Calculated properties

Compound	Symmetry	Case	Functional	Result
Ge4O7F	#44	-	DFT-r2SCAN	net moment 0.0 μB/atom
Cs2RbBi2NbV2O12	#15	-	DFT-PBEsol	bulk modulus 38 GPa
Ba3SrGa4Al2O12Te	#8	temperature: 300	DFT-HSE06	lattice thermal conductivity in HSE06 at 300 K in the best direction 1.27 W/(m K); mean lattice thermal conductivity with one isotope of each element at 300 K by the Boltzmann equation in HSE06 1.18 W/(m K); share of the heat-carrying phonons' scattering that is by four-phonon collisions at 300 K by the Boltzmann equation in HSE06 17.5 %; free path beyond which half of the heat is carried at 300 K by the Boltzmann equation in HSE06 19.5 nm; lattice thermal conductivity along a at 300 K by the Boltzmann equation in HSE06 1.26 W/(m K); lattice thermal conductivity along b at 300 K by the Boltzmann equation in HSE06 1.18 W/(m K)
Ca2Al3Zr14N19 (calcium aluminum zirconium nitride)	#156	-	r2SCAN, for the best-conducting or the mean polarisation	energy of the lowest plasmon for the best-conducting or the mean polarisation 2.62 eV
NdThSbS	#160	-	DFT-r2SCAN	volume 28 Å³/atom
orthorhombic perovskite CaMnO3	-	(012) face	DFT-r2SCAN	surface energy 1.6 J/m2
RbK3Hg4Sb4Te10Se2	#1	-	DFT-r2SCAN	density 5.65 g/cm³; energy above competing phases 5 meV/atom; cohesive energy 2.30 eV/atom
Bi2Sb2Te3	R-3m	-	r2SCAN+rVV10	shear modulus 20.7 GPa; Young's modulus 51.9 GPa
Mg3BiSb (magnesium bismuth antimonide)	#160	-	HSE06+D3	computed least direct gap 0.99 eV; density 4.96 g/cm³; energy above competing phases 53 meV/atom
intermetallic Sc2RuAl	#225	(110) face	DFT-r2SCAN	surface energy 1.6 J/m2
intermetallic Fe5Co2Ni	#139	-	DFT-r2SCAN	shear modulus 99 GPa; Young's modulus 254 GPa
Pb2GeTa4O13	#4	(211) face	DFT-r2SCAN	surface energy 1.0 J/m2